Calculated properties

| Compound | Symmetry | Method | Average volume per atom [Å^3/atom] |
|---|---|---|---|
| U-Cu-Sn compound UCu₂Sn₂ | P4/nmm | DFT (PBEsol) | 19.6 |
| Hf₄VC₂N₃ | I4mm | OFR2 | 11.2 |
| Sr₃Al₃Si₂NbO₁₄ | P321 | DFT (r2SCAN) | 12.8 |
| Mg₃Se₂Te | P3m1 | OFR2 | 27.9 |